First-principles data

- BaMg2AgIn in I4mm, no. 107: PBEsol ΔEf -0.26 eV per atom
- CdClI in P2_1/m, no. 11, isolated sheet, 3-layer stack: PBEsol+D3 theoretical band gap 2.48 eV